First-principles data

| Formula | Case | Theory | Remark | Result |
|---|---|---|---|---|
| vacant Al site close to the coherent, pseudomorphic Al₀.₂₅Ga₀.₇₅N/GaN(0001) interface | d = 1.6 Å from interface 1 into Al₀.₂₅Ga₀.₇₅N, the Ga face (0001) of GaN against Al₀.₂₅Ga₀.₇₅N, 4-fold N coordination | r²SCAN | one site in one model; the defect moves or rebonds away from this site; the same calculation in HSE06 missed its lab check | thermodynamic charge-state transition energy (+3/0) from the valence band top of GaN 0.14 eV |
| nitrogen on the oxygen site near the Al₂O₃/GaN(0001) interface | 1.1 Å inside the amorphous Al₂O₃ from interface 1, where it meets the Ga face (0001) of GaN, site with bonds to 2 Al and 1 Ga | TASK | one site in one model; one charge is only metastable; the glass itself may hold the carrier; includes a wider rearrangement of the stack; not converged with the cell's size; the same calculation in HSE06 missed its lab check | thermodynamic charge-state transition energy (+4/+3) from the valence band top of GaN -0.73 eV |